DFT results

r2SCAN+rVV10 predicts that the (10-17) surface of Sc2S (R-3m) has an electron work function of 3.22 eV.
r2SCAN+rVV10 gives the (112) surface of ThMoSi₂ (thorium molybdenum silicide) (Pnma, orthorhombic) an electron work function of 4.14 eV.
r2SCAN+rVV10 gives the (112̄4) surface of EuZnGe (europium zinc germanide) (P6₃/mmc, hexagonal) an electron work function of 3.57 eV.
r2SCAN+rVV10 gives the (100) surface of L10 titanium aluminide an electron work function of 4.46 eV.
DFT (r2SCAN) predicts that the (010) surface of Lu₇Ru₂Te₂ (lutetium ruthenium telluride) (Imm2, orthorhombic) has an electron work function of 3.79 eV.
DFT (r2SCAN) gives the (001) surface of intermetallic CaNi₂Al (Pmma, orthorhombic) (treated as non-magnetic) an electron work function of 3.35 eV.
DFT (r2SCAN) gives the (112) surface of ScRh₂Si (scandium rhodium silicide) (Cmcm, orthorhombic) an electron work function of 4.23 eV.
DFT (r2SCAN) gives the (100) surface of zinc-blende GaBi (F-43m) an electron work function of 4.28 eV.
DFT (r2SCAN) gives the (100) surface of intermetallic GdNi₂Sn₂ (P4/nmm, tetragonal) an electron work function of 4.25 eV.
r2SCAN+rVV10 predicts that the (213̄0) surface of Zr₂AlN (zirconium aluminum nitride) (P6₃/mmc, hexagonal) has an electron work function of 3.16 eV.
DFT (r2SCAN) predicts that the (101) surface of intermetallic La₃Ir₂Cu (Pnma, orthorhombic) has an electron work function of 2.59 eV.
DFT (r2SCAN) gives the (103) surface of NdNi2Sb2 (I4/mmm) (no spin) an electron work function of 3.98 eV.